Calculated properties

Q: What does revPBE give for Ga [Fm-3m, no. 225]?
A: The DOS near EF (about ±0.4 eV) is 0.389 states/eV per atom.

Q: What does rSCAN give for LaNi2P2 [I4/mmm]?
A: The DOS near EF (about ±0.4 eV) is 0.428 states/eV per atom.

Task: estimate the LDA result for a neutral Cu vacancy in MgCuO2 [I41/amd] (32-atom cell).
Answer: DOS near EF (about ±0.4 eV) 0.361 states/eV per atom

Task: estimate the r2SCAN result for boron incorporated on the carbon sublattice (next to 6 Nb) in TiNb3Al2C2 [P3m1, no. 156] (1 in 8).
Answer: DOS near EF (about ±0.4 eV) 0.335 states/eV per atom

Q: What does PBE give for arsenic incorporated on the germanium sublattice in CdCuGe [Ima2, no. 46] (1 in 8)?
A: The DOS near EF (about ±0.4 eV) is 0.341 states/eV per atom.

Q: What does PBEsol give for indium incorporated on the palladium sublattice in PdNiTe2Se2 [P2/m, no. 10] (1 in 4)?
A: The DOS near EF (about ±0.4 eV) is 0.523 states/eV per atom.

Q: What does RPBE give for silicon incorporated on the germanium sublattice in LaCu2Ge2 [I4/mmm, no. 139] (25% Si)?
A: The DOS near EF (about ±0.4 eV) is 0.285 states/eV per atom.

Q: What does PBEsol give for Hf2NO [R-3m, no. 166]?
A: The DOS near EF (about ±0.4 eV) is 0.382 states/eV per atom.

Task: estimate the r2SCAN result for tin incorporated on the gallium sublattice (next to 1 As and 3 Sb) in CuPt-ordered GaAs0.5Sb0.5 (1 in 14).
Answer: DOS near EF (about ±0.4 eV) 0.115 states/eV per atom

Q: What does r2SCAN give for tungsten incorporated on the niobium sublattice (site 2 of 2) in TiTaNb2C4 [P4mm, no. 99] (1 in 8)?
A: The DOS near EF (about ±0.4 eV) is 0.326 states/eV per atom.

Q: What does GFN1-xTB (tight binding) give for a neutral carbon-on-silicon antisite defect (site 1 of 2) in Ge5Si2C [P3m1, no. 156] (32-atom cell)?
A: The DOS near EF (about ±0.4 eV) is 0.161 states/eV per atom.

Q: What does RPBE give for silicon incorporated on the aluminum sublattice in ordered Al0.5Ga0.5As [P4/mmm, no. 123] (1 in 8)?
A: The DOS near EF (about ±0.4 eV) is 0.458 states/eV per atom.